## scandium trialuminide (111) on corundum-type alumina (0001)
r2SCAN+rVV10 results
remark: this method failed a lab check: a work of adhesion's change between two substrates
work of separation: 1.14 J/m²
work of adhesion (at most twice the metal's surface energy): 1.14 J/m²
contact angle: 104 degrees